Relaxed structures from a DFT study of tricarbonyl(2,3-dimethylbutadiene)ruthenium adsorbed on hydroxylated α-Al2O3(0001), with 15.3 bridging OH per nm²

They can include metastable forms and reference structures, such as a clean host or a free molecule. Learned potentials proposed many of the starting structures, and made any amorphous part.

A slab (Al49C9H31O87Ru), relaxed in r2SCAN+rVV10 with the first 35 atoms held:
177
Lattice="12.5758 0 0 -6.2879 10.891 0 0 0 28" pbc="T T F"
Al 0.001 0 5
Al 8.085 1.556 5
Al 3.594 3.112 5
Al -0.897 4.668 5
Al 7.187 6.224 5
Al 2.696 7.78 5
Al -1.796 9.335 5
O 11.002 0.59 5.137
O 1.299 1.069 5.137
O 3.871 1.453 5.137
O 6.511 2.146 5.137
O 9.383 2.625 5.137
O -0.621 3.009 5.137
O 2.019 3.702 5.137
O 4.892 4.181 5.137
O 7.464 4.565 5.137
O -2.472 5.258 5.137
O 0.401 5.737 5.137
O 2.972 6.121 5.137
O 5.612 6.814 5.137
O -4.091 7.293 5.137
O -1.519 7.677 5.137
O 1.121 8.369 5.137
O 3.994 8.848 5.137
O 6.565 9.233 5.137
O -3.37 9.925 5.137
O -0.498 10.404 5.137
O 2.074 10.789 5.137
Al 5.391 1.038 6.002
Al 0.899 2.594 6.002
Al 8.984 4.149 6.002
Al 4.492 5.705 6.002
Al 0.001 7.261 6.002
Al -4.49 8.817 6.002
Al 3.594 10.373 6.002
Al 2.696 0.519 6.281
Al 10.78 2.075 6.281
Al 6.289 3.631 6.281
Al 1.797 5.187 6.281
Al -2.694 6.742 6.282
Al 5.391 8.298 6.281
Al 0.898 9.854 6.281
O 4.276 0.065 7.28
O 6.789 0.559 7.278
O 9.597 0.933 7.28
O -0.216 1.621 7.282
O 2.297 2.115 7.278
O 5.107 2.489 7.279
O 7.869 3.178 7.28
O 10.382 3.671 7.278
O 0.615 4.045 7.279
O 3.377 4.733 7.28
O 5.891 5.227 7.279
O 8.7 5.6 7.28
O -1.114 6.289 7.281
O 1.399 6.783 7.279
O 4.208 7.157 7.279
O 6.97 7.845 7.281
O -3.092 8.338 7.279
O -0.283 8.712 7.28
O 2.478 9.4 7.282
O 4.992 9.894 7.279
O -4.775 10.268 7.279
Al 2.697 7.778 8.149
Al 8.085 1.556 8.15
Al 3.595 3.11 8.152
Al -0.897 4.666 8.152
Al 7.188 6.222 8.153
Al -1.795 9.335 8.151
Al -6.285 10.889 8.151
Al 5.387 1.039 8.612
Al 0.897 2.594 8.611
Al 8.98 4.152 8.613
Al 4.491 5.704 8.611
Al -0.003 7.262 8.612
Al -4.492 8.816 8.612
Al 3.591 10.374 8.611
O 8.36 0.12 9.467
O 11.186 0.477 9.47
O 1.112 0.965 9.468
O 3.865 1.674 9.46
O 6.698 2.035 9.464
O 9.198 2.522 9.466
O -0.621 3.233 9.464
O 2.202 3.589 9.469
O 4.704 4.075 9.465
O 7.462 4.787 9.467
O -2.288 5.146 9.469
O 0.216 5.632 9.466
O 2.971 6.345 9.462
O 5.796 6.701 9.469
O 8.297 7.185 9.466
O -1.519 7.901 9.466
O 1.302 8.257 9.474
O 3.808 8.744 9.467
O 6.564 9.456 9.465
O -3.186 9.815 9.465
O -0.684 10.3 9.468
Al 2.697 0.516 10.389
Al 10.783 2.076 10.384
Al 6.287 3.629 10.39
Al 1.798 5.184 10.383
Al -2.694 6.741 10.393
Al 5.394 8.296 10.384
Al 0.896 9.854 10.389
Al 12.555 0.021 10.723
Al 8.064 1.579 10.72
Al 3.571 3.13 10.724
Al -0.919 4.691 10.723
Al 7.166 6.241 10.727
Al 2.675 7.795 10.717
Al -1.82 9.35 10.721
O 5.117 2.655 11.547
O 6.933 0.449 11.607
H 4.82 0.599 11.643
O 9.607 1.1 11.565
O -0.422 1.542 11.631
O 2.453 1.997 11.616
O 7.663 3.095 11.635
O -2.042 3.554 11.612
O 0.623 4.212 11.568
O 3.171 4.654 11.627
O 6.035 5.112 11.607
H 3.933 5.258 11.646
O 8.706 5.765 11.573
O -1.323 6.208 11.628
O 1.558 6.666 11.617
O 4.216 7.325 11.568
O 6.764 7.766 11.629
O -2.955 8.223 11.591
H 7.523 8.375 11.646
O -0.278 8.887 11.586
O 2.285 9.328 11.62
O 5.143 9.778 11.616
H 3.041 9.942 11.604
O -4.769 10.437 11.571
O -2.218 10.871 11.633
H 0.332 2.156 11.652
H 8.412 3.714 11.657
H -0.58 6.833 11.669
H 2.856 1.722 12.443
H -1.637 3.271 12.435
H 6.404 4.82 12.443
H 1.983 6.35 12.419
H 5.557 9.482 12.43
H 7.299 0.188 12.454
H 9.778 1.379 12.463
H 5.293 2.806 12.475
H 0.79 4.474 12.473
H 8.884 6.021 12.478
H 4.395 7.574 12.473
H -2.617 7.968 12.452
H -0.159 9.197 12.486
H -4.602 10.706 12.474
H 1.972 8.41 13.742
H 2.541 10.367 13.718
O 5.016 1.608 14.35
H 8.485 1.067 14.444
O -2.092 7.96 14.481
C 8.862 0.059 14.638
H 1.245 7.115 14.708
C 1.937 7.96 14.735
H 9.916 0.16 14.922
C 5.352 0.652 14.889
H 2.93 7.556 14.965
C -1.45 8.77 14.982
C 1.534 8.918 15.816
C 1.817 10.315 15.763
Ru -0.388 10.038 15.933
H 7.67 1.295 16.727
C 7.59 0.22 16.845
H 0.431 7.445 16.926
C 0.778 8.472 16.954
C -1.581 10.324 17.395
H 1.029 8.826 17.946
H 1.413 10.773 17.868
O -2.251 10.483 18.309

A slab (Al49C9H31O87Ru), relaxed in r2SCAN+rVV10 with the first 35 atoms held:
177
Lattice="12.5758 0 0 -6.2879 10.891 0 0 0 28" pbc="T T F"
Al 0.001 0 5
Al 8.085 1.556 5
Al 3.594 3.112 5
Al -0.897 4.668 5
Al 7.187 6.224 5
Al 2.696 7.78 5
Al -1.796 9.335 5
O 11.002 0.59 5.137
O 1.299 1.069 5.137
O 3.871 1.453 5.137
O 6.511 2.146 5.137
O 9.383 2.625 5.137
O -0.621 3.009 5.137
O 2.019 3.702 5.137
O 4.892 4.181 5.137
O 7.464 4.565 5.137
O -2.472 5.258 5.137
O 0.401 5.737 5.137
O 2.972 6.121 5.137
O 5.612 6.814 5.137
O -4.091 7.293 5.137
O -1.519 7.677 5.137
O 1.121 8.369 5.137
O 3.994 8.848 5.137
O 6.565 9.233 5.137
O -3.37 9.925 5.137
O -0.498 10.404 5.137
O 2.074 10.789 5.137
Al 5.391 1.038 6.002
Al 0.899 2.594 6.002
Al 8.984 4.149 6.002
Al 4.492 5.705 6.002
Al 0.001 7.261 6.002
Al -4.49 8.817 6.002
Al 3.594 10.373 6.002
Al 2.696 0.52 6.281
Al 10.78 2.075 6.281
Al 6.289 3.631 6.281
Al 1.797 5.187 6.281
Al -2.694 6.742 6.281
Al 5.39 8.298 6.281
Al 0.899 9.854 6.281
O 4.275 0.065 7.282
O 6.789 0.559 7.278
O 9.597 0.933 7.278
O -0.216 1.621 7.279
O 2.298 2.115 7.277
O 5.106 2.488 7.279
O 7.868 3.177 7.281
O 10.381 3.671 7.277
O 0.614 4.045 7.279
O 3.377 4.733 7.28
O 5.89 5.227 7.278
O 8.699 5.601 7.279
O -1.115 6.289 7.281
O 1.399 6.783 7.279
O 4.208 7.156 7.279
O 6.971 7.845 7.281
O -3.092 8.339 7.279
O -0.283 8.712 7.279
O 2.479 9.4 7.281
O 4.992 9.894 7.278
O -4.774 10.268 7.279
Al 0.002 0 8.147
Al -1.795 9.334 8.15
Al 8.086 1.555 8.151
Al 3.594 3.111 8.151
Al -0.898 4.666 8.152
Al 7.187 6.222 8.152
Al 2.696 7.777 8.152
Al 5.387 1.039 8.611
Al 0.895 2.597 8.611
Al 8.979 4.151 8.612
Al 4.489 5.706 8.613
Al -0.002 7.26 8.612
Al -4.494 8.817 8.612
Al 3.591 10.372 8.611
O 8.361 0.121 9.463
O 11.185 0.478 9.465
O 1.112 0.967 9.463
O 3.868 1.675 9.465
O 6.694 2.033 9.468
O 9.197 2.521 9.467
O -0.627 3.232 9.46
O 2.204 3.589 9.467
O 4.704 4.074 9.464
O 7.461 4.789 9.463
O -2.289 5.146 9.469
O 0.213 5.631 9.466
O 2.97 6.343 9.465
O 5.797 6.704 9.465
O 8.299 7.189 9.469
O -1.521 7.901 9.464
O 1.305 8.257 9.468
O 3.806 8.743 9.467
O 6.564 9.456 9.464
O -3.189 9.813 9.474
O -0.684 10.3 9.466
Al 2.691 0.52 10.384
Al 10.78 2.074 10.387
Al 6.289 3.629 10.39
Al 1.796 5.185 10.39
Al -2.694 6.741 10.387
Al 5.391 8.295 10.387
Al 0.903 9.854 10.383
Al 12.55 0.019 10.713
Al 8.064 1.579 10.723
Al 3.572 3.133 10.722
Al -0.921 4.686 10.724
Al 7.164 6.242 10.724
Al 2.673 7.798 10.725
Al -1.815 9.354 10.719
O 6.942 0.441 11.61
H 4.825 0.621 11.608
O 9.604 1.099 11.569
O -0.424 1.536 11.623
O 2.451 1.999 11.619
O 5.112 2.65 11.568
O 7.658 3.096 11.63
O -2.039 3.552 11.617
O 0.623 4.209 11.552
O 3.169 4.651 11.634
O 6.027 5.115 11.59
O 8.707 5.768 11.566
O -1.321 6.211 11.628
O 1.545 6.668 11.609
H -0.56 6.816 11.647
O 4.214 7.323 11.568
O 6.763 7.764 11.632
O -2.936 8.227 11.621
O -0.274 8.88 11.567
O 2.272 9.321 11.63
O 5.14 9.778 11.608
O -4.775 10.446 11.575
O -2.208 10.885 11.621
H 0.324 2.157 11.653
H 8.404 3.718 11.66
H 3.925 5.263 11.655
H 7.516 8.377 11.662
H 3.027 9.933 11.651
H 7.354 0.147 12.426
H 2.862 1.73 12.446
H -1.634 3.271 12.441
H 1.925 6.373 12.44
H -2.519 7.914 12.428
H 5.54 9.491 12.432
H 9.774 1.369 12.471
H 5.287 2.935 12.465
H 0.794 4.381 12.477
H 6.332 4.865 12.464
H 8.872 6.008 12.477
H 4.385 7.572 12.476
H -0.089 9.126 12.473
H -4.668 10.794 12.461
H -3.089 10.286 13.74
H 5.111 0.141 13.754
O 0.691 2.917 14.351
O 5.109 4.153 14.379
H -4.646 10.25 14.611
C 5.585 0.263 14.728
H 6.328 1.059 14.654
C -3.567 10.114 14.706
C 1.666 2.67 14.903
C 4.358 3.476 14.925
H -3.411 9.061 14.968
H -0.164 10.229 14.97
C 3.26 0.086 15.806
C 4.605 0.559 15.824
Ru 3.238 2.312 15.934
H 1.368 0.279 16.808
C 2.425 0.506 16.898
C 4.969 1.39 16.938
H 5.939 1.873 16.88
C 2.831 3.489 17.382
H 2.797 0.466 17.914
H 4.674 1.114 17.942
O 2.61 4.154 18.287
